First-principles data

CoNi4Si10 in Immm, -2% biaxial strain in the (100) plane; PBEsol; DOS near E_F (about ±0.4 eV) 0.212 states/eV per atom; strain energy 9.089 meV/atom; average of the two in-plane principal stresses (tension taken as positive) -5.884 GPa
ZnAuMn₂ in P4/mmm, -2.25% uniaxial strain along [001]; PBE; DOS near E_F (about ±0.4 eV) 0.684 states/eV per atom; maximum local spin moment 3.596 Bohr magnetons; strain energy 1.427 meV/atom; σ_uniaxial (tensile > 0) -1.246 GPa
AuO₂ in Fd3̄m; WC (remark: doubtful); DOS near E_F (about ±0.4 eV) 0.975 states/eV per atom
Zr2SeTe3 in P3m1, P3m1 order with 20% unlike pairs; LDA; DOS near E_F (about ±0.4 eV) 0.482 states/eV per atom
Pb₆O in P3̄1c; PBEsol; DOS near E_F (about ±0.4 eV) 0.454 states/eV per atom
TiW₂HfSi₄ in Pm; rVV10; DOS near E_F (about ±0.4 eV) 0.574 states/eV per atom
ScB₅P₆ in Amm2; r²SCAN+rVV10 (remark: doubtful: it relaxed to a cell whose proportions differ from the given one's by over 8%); DOS near E_F (about ±0.4 eV) 0.144 states/eV per atom
GaB₅N₃P₃ in Amm2, at 0.5 GPa; GFN1-xTB (tight binding); DOS near E_F (about ±0.4 eV) 0.049 states/eV per atom
Al₈CoY₂ in P4/mmm; PBEsol; DOS near E_F (about ±0.4 eV) 0.318 states/eV per atom
Fe₂BaSe₃ in Cmcm; PBEsol; DOS near E_F (about ±0.4 eV) 0.809 states/eV per atom
CdTe5 in Pmna, +1% uniaxial strain along [010]; PBEsol+D3(BJ); DOS near E_F (about ±0.4 eV) 0.510 states/eV per atom
MoTiS₂Se₂ in P3m1; GFN1-xTB (tight binding) (remark: doubtful: it relaxed to a cell whose proportions differ from the given one's by over 8%); DOS near E_F (about ±0.4 eV) 0.451 states/eV per atom
InAg7O4 in C2/m; PBE; DOS near E_F (about ±0.4 eV) 0.080 states/eV per atom
ZnMgTi₄S₈ in F4̄3m; WC; DOS near E_F (about ±0.4 eV) 0.657 states/eV per atom; spin polarization near the Fermi level 7.69 %
NbC in P6₃mc, at 10 GPa; PBEsol; DOS near E_F (about ±0.4 eV) 0.491 states/eV per atom; H − H_ZB -150.2 meV/atom
ReMo₃S₈ in Imm2, +5.4% shear strain between [001] and [010]; PBE; DOS near E_F (about ±0.4 eV) 0.238 states/eV per atom
Hf3SnSe8 in P-3m1, on the lattice of Hf3SnS8; PBE; DOS near E_F (about ±0.4 eV) 0.148 states/eV per atom
Nb2ZrTiO8 in Pmm2; PBEsol (remark: doubtful); DOS near E_F (about ±0.4 eV) 0.450 states/eV per atom; spin polarization near the Fermi level 77.43 %
NbZrTi2Si8 in Amm2; r2SCAN; DOS near E_F (about ±0.4 eV) 0.320 states/eV per atom
cubic perovskite SrFeO3 in Pm-3m, spins alternating (001) planes; PBEsol; DOS near E_F (about ±0.4 eV) 0.275 states/eV per atom; maximum local spin moment 2.855 Bohr magnetons; total energy with respect to the ferromagnetically initialised solution 81.28 meV per Fe atom [experiment: SrFeO3 (cubic perovskite, Pm-3m): ordered moment = 2.7 μB (for Fe, 77 K, stoichiometric, helical order)]
CoMnHf₂ in I4mm; r2SCAN (remark: doubtful: the average over energy may be far from the value at the Fermi level itself, and can even change the other way); DOS near E_F (about ±0.4 eV) 0.512 states/eV per atom
HfTi4S3Se7 in P3m1, +1.2% biaxial strain in the (0001) plane; PBE+D3(BJ) (remark: doubtful); DOS near E_F (about ±0.4 eV) 0.270 states/eV per atom
PbTl₂Se₃ in P1̄, on the lattice of Tl2SnSe3; LDA; DOS near E_F (about ±0.4 eV) 0.367 states/eV per atom
NiO in P4/nmm; r2SCAN; DOS near E_F (about ±0.4 eV) 0.523 states/eV per atom; spin polarization near the Fermi level -7.61 %; maximum local spin moment 0.880 Bohr magnetons [experiment: NiO (Fm-3m): ordered moment = 1.93 μB (for Ni)]